DFT results

NiSiP₂ in Ima2
functional: r²SCAN
formation energy per atom: -0.28 eV atom⁻¹

intermetallic Zr₂FeAl₃ in P6₃/mmc
functional: GGA-PBEsol
remark: not the ground state; doubtful
net magnetization: 0.10 Bohr magnetons per atom